First-principles data

Compound	Space group	System	Theory	Ionization energy [eV]
V3SrO9	#20	(010) slab, top layer 2 O, then 2 V, from the bulk band edges	r2SCAN meta-GGA	8.49
C12H12CdI2N6	#2	(001) slab, top layer H, then CN, from the bulk band edges	r2SCAN+rVV10	5.41